diamond cubic Si in Fd-3m, Ga on Si's site next to interstitial Fe, charge 0, spin 3/2, about C3v symmetry, nucleus: Si with 1 Ga at 2.33 Å and 3 Si at 2.34 Å, 4.82 Å from the atom with the most spin; HSE06 hybrid DFT (remark: the isotropic part lacks core polarization); ²⁹Si HFC Axx (principal value of smallest magnitude): -3.19 MHz; ²⁹Si principal hyperfine coupling constant (intermediate in magnitude): -3.19 MHz; largest-magnitude principal component of A(²⁹Si): -4.20 MHz